DFT results

GaLa<sub>3</sub> [Pm-3m] by PBEsol -> logarithmically averaged phonon energy ħω_log 6.7 meV, defect-free London length λ<sub>L</sub> 75 nm, superconducting coherence length in the clean limit 12 nm, superconducting gap variation over the Fermi surface 19 %, λ<sub>ep</sub>⟨(ħω)²⟩ 115 meV²
CuPt<sub>3</sub>Sc<sub>2</sub>Zr<sub>2</sub> [Pn-3m] by r2SCAN -> total magnetic moment per atom 0.0 μB/atom
GeMnTe<sub>2</sub> [P4/mmm] by r2SCAN+rVV10 -> calculated band gap 0.1 eV
BaBi<sub>2</sub>Pb<sub>2</sub> [R-3m] by r2SCAN+rVV10 -> total magnetic moment per atom 0.0 μB/atom
Cs<sub>2</sub>HfS<sub>2</sub>Se [Cmcm] by r2SCAN+rVV10 -> formation energy per atom -1.8 eV atom⁻¹
F<sub>16</sub>Sn<sub>6</sub>Zr [C2/c] by r2SCAN, of the electrons alone, at long wavelengths -> birefringence 0.059, refractive index 1.754
GeInKTe<sub>4</sub> [I222] by r2SCAN+rVV10 -> calculated band gap 0.5 eV
O<sub>3</sub>W [R3c] by r2SCAN+rVV10 -> crystal density 7.47 g/cm³, decomposition energy (negative if stable) 11 meV atom⁻¹, cohesive energy E<sub>c</sub> 6.56 eV atom⁻¹ [observed: O3W (P21/c): density = 7.16 g/cm³ (specific gravity), cohesive energy = 2439.8 kJ/mol (enthalpy of atomisation at 298.15 K)]